Calculated properties

Crystal & Symmetry & Case & Functional & Remark & Result \\
\hline
tetragonal Fe3Mo3Co & I4mm, No. 107 & - & EAM (force field) & - & V/N 13 A^3/atom \\
AuCuIn2Sn4 & P3m1 & neutral In-on-Cu antisite, 32-atom cell, from the pure elements & DFT (LDA) & doubtful: it includes the strain energy of another functional's geometry & E_form 0.1 eV \\
Ti5O9 & P-1 & Co substituting for Ti (site 5 of 6), 1 in 10 & DFT-r2SCAN & - & DOS near EF (about ±0.4 eV) 0.352 states/eV per atom; spin polarisation of the electronic states near the Fermi level 22.13 %; total magnetic moment per cell 4.809 μB; largest local magnetic moment (spin contribution) 2.582 μB \\
orthorhombic Ca2GeP2 & Cmc21, No. 36 & neutral antisite Ca on the Ge sublattice (CaGe), 30 atoms per supercell, pure elements as reference & DFT-r2SCAN & - & E_form -0.8 eV \\